Simulation summary

Compound, Symmetry, Functional, Lowest optical phonon frequency at Γ (imaginary shown as negative) [1/cm]
Cs2ZrCl4Br2, "C2/m, monoclinic", DFT-PBEsol, 33.20
Rb2CdZn2O4, C2/m, DFT-PBEsol, 43.36
CsNaPtAs2, "Cmcm, orthorhombic", DFT-PBEsol, 43.98
Pt3Ag2, R-3m, DFT-PBEsol, 37.61
SrYPt2P2, "P-3m1, trigonal", DFT-PBEsol, 67.82
CoNiAs, "Pnma, orthorhombic", DFT-PBEsol, 94.24
HfIrGe, "P63mc, hexagonal", DFT-PBEsol, 85.98
Hf2CSi, "P63/mmc, hexagonal", DFT-PBEsol, 64.98